DFT results

formula & symmetry & functional & result \\
\hline
Mn5Si3 & I4mm & DFT (r2SCAN) & 11 component of the elastic stiffness tensor in Voigt notation 288 GPa; 12 component of the elastic stiffness tensor in Voigt notation -15.1 GPa; 13 component of the elastic stiffness tensor in Voigt notation 80.2 GPa; 33 component of the elastic stiffness tensor in Voigt notation 216 GPa; 44 component of the elastic stiffness tensor in Voigt notation 96.5 GPa; 66 component of the elastic stiffness tensor in Voigt notation 52.4 GPa \\
O1 Pb1 & No. 31 & r2SCAN+rVV10 & 44 component of the elastic stiffness tensor in Voigt notation 8.2 GPa; 55 component of the elastic stiffness tensor in Voigt notation 5.7 GPa; 66 component of the elastic stiffness tensor in Voigt notation 6.9 GPa \\
C10H2F4 & No. 14 & r2SCAN+rVV10 & 11 component of the elastic stiffness tensor in Voigt notation 26.4 GPa; 12 component of the elastic stiffness tensor in Voigt notation 11.1 GPa; 13 component of the elastic stiffness tensor in Voigt notation 13.9 GPa; 22 component of the elastic stiffness tensor in Voigt notation 20.1 GPa; 23 component of the elastic stiffness tensor in Voigt notation 11.6 GPa; 33 component of the elastic stiffness tensor in Voigt notation 13.7 GPa \\
Ga2 Pt2 Rh1 & No. 164 & DFT (r2SCAN) & 11 component of the elastic stiffness tensor in Voigt notation 279 GPa; 12 component of the elastic stiffness tensor in Voigt notation 140 GPa; 13 component of the elastic stiffness tensor in Voigt notation 139 GPa; 33 component of the elastic stiffness tensor in Voigt notation 281 GPa; 44 component of the elastic stiffness tensor in Voigt notation 58.0 GPa; 14 component of the elastic stiffness tensor in Voigt notation -4.6 GPa \\
Ni3 S2 Se2 Sn1 & No. 5 & DFT (r2SCAN) & 46 component of the elastic stiffness tensor in Voigt notation 0.6 GPa \\
La1 Ti2 Zn9 & No. 166 & DFT (r2SCAN) & 11 component of the elastic stiffness tensor in Voigt notation 174 GPa; 12 component of the elastic stiffness tensor in Voigt notation 57.4 GPa; 13 component of the elastic stiffness tensor in Voigt notation 57.8 GPa; 33 component of the elastic stiffness tensor in Voigt notation 180 GPa; 44 component of the elastic stiffness tensor in Voigt notation 66.3 GPa; 14 component of the elastic stiffness tensor in Voigt notation 2.2 GPa \\
Ba4 Bi1 I5 & No. 71 & r2SCAN+rVV10 & 44 component of the elastic stiffness tensor in Voigt notation 4.5 GPa; 55 component of the elastic stiffness tensor in Voigt notation 8.6 GPa; 66 component of the elastic stiffness tensor in Voigt notation 17.0 GPa \\
Ag1 La2 Pt3 Si4 & No. 115 & DFT (r2SCAN) & 11 component of the elastic stiffness tensor in Voigt notation 234 GPa; 12 component of the elastic stiffness tensor in Voigt notation 74.4 GPa; 13 component of the elastic stiffness tensor in Voigt notation 109 GPa; 33 component of the elastic stiffness tensor in Voigt notation 219 GPa; 44 component of the elastic stiffness tensor in Voigt notation 77.6 GPa; 66 component of the elastic stiffness tensor in Voigt notation 45.8 GPa \\